Formula & Space group & System & Method & Remark & Result \\
\hline
ZnLiH3 & R-3c & - & PBEsol & - & volume 9.2 Å³/atom \\
Mo8W & I4/mmm & +3.6% (100) biaxial strain, out-of-plane dimension fixed & vdW-DF-cx & - & density of states within about 0.2 eV of the Fermi level 0.653 states/eV per atom \\
Ga2FeSi & P63/mmc & ε_biax = -3.6% in the (0001) plane & r2SCAN & - & lowest optical phonon at the zone centre (negative if imaginary) 111.4 cm⁻¹ \\
Ge2SnSi5 & Cm & - & r2SCAN & - & density 3.546 g/cm³; mean distance to the nearest neighbour 2.405 Å; lattice constant a 9.828 Å; lattice constant b 3.979 Å; lattice constant c 9.684 Å; β of the conventional cell 90.05 ° \\
Ga5In2Sb7 & R3m & - & r2SCAN & - & formation energy -0.21 eV/atom \\
AuPdSr2N & P4/mmm & fixed Sr2PdCuN cell & PBEsol & - & density of states within about 0.2 eV of the Fermi level 0.319 states/eV per atom; Drude plasma energy (mean over directions) 3.156 eV; Drude plasma energy (in the basal plane) 2.553 eV; Drude plasma energy (along c) 4.104 eV; resistivity times mean free path, ρλ (mean over directions) 26.87 10⁻¹⁶ Ω m²; resistivity times mean free path, ρλ (in the basal plane) 41.68 10⁻¹⁶ Ω m² \\
CoAuP & P4/nmm & - & HSE06 & - & volume 13.8 Å³/atom \\
V2AlC MAX phase & P63/mmc & -1.5% biaxial strain in the (11-20) plane & HSE06 & - & lowest optical phonon at the zone centre (negative if imaginary) 120.3 cm⁻¹ \\
Sn2Ge4Se2TeS3 & Cm & - & optB86b-vdW & doubtful: it includes the strain energy of another functional's geometry & formation energy -0.35 eV/atom \\
Co3Ir & P-6m2 & - & r2SCAN & - & volume 11.9 Å³/atom \\
ordered Zr0.25Ti0.75Si & Cm & uniaxial [100] strain of -2% & MACE-MPA-0 (machine-learned potential) & - & volume 15.5 Å³/atom \\
IrPt5Si3 & Amm2 & - & PBEsol & - & volume 14.3 Å³/atom \\
B5N4P & Imm2 & - & r2SCAN & - & calculated smallest direct gap 0.733 eV \\
ordered Sn0.75Ge0.25S0.5Se1.5 & P3m1 & uniaxial [1-100] strain of -1.2% & SevenNet-0+D3(BJ) (machine-learned potential) & - & energy relative to the unstrained cell 0.757 meV/atom; uniaxial stress, positive in tension -0.820 GPa \\
Hg2NiCo & P4/mmm & - & r2SCAN & not the ground state & volume 15.6 Å³/atom \\
Sr6SeSTe4 & C2/m & - & vdW-DF-cx & doubtful & mean electron effective mass 0.34 m_e \\
AlGa3AsN3 & Pm & - & r2SCAN+SOC & - & formation energy -0.45 eV/atom \\
MgSr5S6 & C2/m & - & PET-MAD-S 1.6 (machine-learned potential) & - & formation energy -2.32 eV/atom \\
RhNb & P2/m & - & optPBE-vdW & - & density of states within about 0.2 eV of the Fermi level 1.036 states/eV per atom \\
Cs2Al2As2S & C2/m & - & HSE06 & without LO-TO splitting & highest zone-center phonon frequency 401 cm-1 \\
Cd3ZnO4 & P-43m & -1% biaxial strain in the (110) plane & HISS & - & volume 14.7 Å³/atom \\
CoMn & Pm-3m & ε_biax = +2.4% in the (110) plane & PBEsol & - & volume 11.4 Å³/atom \\
Al2B2P3As & P3m1 & +1.5% [0001]/[11-20] shear strain & HSE06 & - & calculated band gap 0.67 eV \\
GeSi6C & P3m1 & - & PET-MAD-S 1.6 (machine-learned potential) & without LO-TO splitting & highest zone-center phonon frequency 666 cm-1 \\